Computed values

crystal & system & functional & remark & initial-state O 1s core-level shift (CLS) from the mean O binding energy in the defect-free film [eV] & initial-state O 1s core-level shift (CLS) from the same atom's binding energy in the pristine structure [eV] \\
\hline
amorphous indium gallium zinc oxide with an atomic ratio of In:Ga:Zn = 3:1:1 & O atom (bonded to 3 In; 2.68 Å from the defect) at an O vacancy holding one H (charge +1; as H on metal; the missing O was bonded to 4 In; nearest metals In at 2.1 Å, In at 2.3 Å, In at 2.3 Å, In at 2.5 Å and In at 3.1 Å) & r²SCAN & not checked against measurements; a learned potential made the glass; without the cell's charged background, about 0.2 eV higher per unit of positive charge; with the core hole its sign may differ & 0.12 & 0.31 \\
amorphous indium gallium zinc oxide with an atomic ratio of In:Ga:Zn = 2:3:1 & O atom (bonded to 1 In and 2 Ga; to 3 Ga without the defect; 3.59 Å from the defect) at interstitial H (charge -1; as H on metal; nearest metals Ga at 1.5 Å, Ga at 2.4 Å, Ga at 2.8 Å, Ga at 3.1 Å and Ga at 3.3 Å) & r²SCAN & not checked against measurements; a learned potential made the glass; usually not the lowest form at this charge; includes a lasting rearrangement of the glass; without the cell's charged background, about 0.2 eV higher per unit of positive charge; with the core hole its sign may differ & -0.33 & 0.05 \\